Task: estimate the revPBE result for the (11-20) surface of CdZn3S2Se2 (space group P3m1) (10.0 Å film) (remark: doubtful: it includes the strain energy of another functional's geometry).
Answer: surface energy 0.21 J/m2

Q: What does SCAN give for a (11-20)-oriented anti-CdCl2-type dicesium oxide surface (space group R-3m, no. 166) (thickness t = 8.2 Å) (remark: doubtful: it includes the strain energy of another functional's geometry)?
A: The surface energy is 0.22 J/m2.

Task: estimate the PET-OMAD-S+D3(BJ) (machine-learned potential) result for a (100)-oriented monoclinic GaAlO3 surface (thickness t = 5.8 Å).
Answer: surface energy 1.03 J/m2

Task: estimate the PBE+D3(BJ) result for a (100)-oriented AgLiS surface (space group Cmcm, no. 63) (thickness t = 9.0 Å) (remark: doubtful: it includes the strain energy of another functional's geometry).
Answer: surface energy 0.60 J/m2

Task: estimate the PET-OMAD-S (machine-learned potential) result for a (001) slab of tellurium (Te) (space group Pm-3m, no. 221) (thickness t = 19.2 Å).
Answer: surface energy 0.10 J/m2

Q: What does LDA give for a (11-20) slab of lithium indium ditelluride (LiInTe2) (space group P3m1, no. 156) (thickness t = 4.5 Å) (remark: doubtful: it includes the strain energy of another functional's geometry)?
A: The surface energy is 0.34 J/m2.

Q: What does EAM (force field) give for the (111) surface of beta-MgPd3 (space group Pm-3m) (4.5 Å film)?
A: The surface energy is 1.01 J/m2.

Task: estimate the rigid-ion Morse (force field) result for a (11-20)-oriented α-lithium aluminium oxide surface (thickness t = 14.0 Å).
Answer: surface energy 2.65 J/m2